## Heusler Co$_{2}$MnSi
RPBE results
Co spin moment: 1.06 μ_B
Mn spin moment: 2.95 μ_B
measured: ordered moment 0.75 μB (Heusler, for Co), ordered moment 3.6 μB (L21, for Mn)

## spinel Co$_{3}$O$_{4}$
LAK results
E$_{form}$: -1.52 eV/atom
measured: formation enthalpy -891 kJ/mol